r²SCAN molecular dynamics predicts that the recoil ejection of HfF from the surface of reconstructed bare monoclinic HfO2(001) with O then replaced by 2 F at 2.8 per nm² (outward-normal kick to the whole HfF group incl. shared ligands, 4 Hf-O, 1 Hf-F and 1 F-Hf bonds to the surface, Hf 1.21 Å below the highest atom, 1.06 nm² cell, 0 K, one trajectory, 21.16 eV recoil, departing fragment = kicked atoms plus ligands that stayed on them, minus any that broke away) has a largest surface-ward force on the departing fragment of 6.62 eV/Å and a rise of the leaving fragment at the point of greatest force pulling it back of 1.79 Å.